DFT results

Formula	Symmetry	Theory	Average volume per atom [Å3/atom]
PdIn₂	Fm3̄m	DFT-PBEsol	21.4